Simulation summary

transition-state theory on optB88-vdW//r2SCAN+rVV10 run on W(110) (clean surface), reaction [C8H18O3P]H* + HfCl4 → [C8H18O3P]HfCl3* + HCl at a full inhibitor layer of octylphosphonic acid (bound by OctPO3H2 → PC8H18O3* + ½ H2; 5.4 per nm²), cell footprint 1.48 nm², gas pressure set to 10 Pa (remark: not checked against measurements; from a constrained structure, not a true saddle; with estimated vibrations) finished: decadic logarithm of the rate coefficient in s⁻¹ for reaction out of the adsorbed state at 250 °C = -32.3